Computed values

formula	system	theory	remark	net charge of the reacting Cu atom from Bader analysis of the transition state [e]
bare Cu(111)	reaction Si2H6 → SiH3* + SiH3* (dissociative adsorption), 0.88 nm² cell	r2SCAN+rVV10	the saddle may be that of another motion	-0.17